{"formula": "olivine-type BeAl₂O₄", "xc": "r2SCAN meta-GGA", "mass density [g/cm^3]": 3.71, "energy relative to the most stable decomposition products [meV/atom]": -16, "cohesive energy (E_coh) [eV per atom]": 6.42, "measured": "density = 3.75 g/cm³ (chrysoberyl)"}
{"formula": "TiTa2O7", "sg": "Pnma", "xc": "r2SCAN+rVV10", "total magnetic moment per atom [μB/atom]": 0.00}
{"formula": "TiSnO₂", "sg": "R3̄m", "xc": "r2SCAN+U+rVV10", "average volume per atom [Å3/atom]": 14.1}
{"formula": "LuTaRu4Sn2", "sg": "P4/mmm", "xc": "r2SCAN meta-GGA", "mass density [g/cm^3]": 12.59, "energy relative to the most stable decomposition products [meV/atom]": -106, "cohesive energy (E_coh) [eV per atom]": 6.03, "electronic density of states at the Fermi level N(E_F) [per eV per atom]": 0.02}